{"compound": "BaCaSn3", "space_group": "No. 64", "method": "r2SCAN", "bulk resistivity times mean free path along the axis where the product is largest [×10⁻¹⁶ Ω m²]": 738}
{"compound": "Sr2Pd6Bi", "space_group": "No. 12", "method": "r2SCAN", "bulk resistivity times mean free path along the axis where the product is largest [×10⁻¹⁶ Ω m²]": 24.3}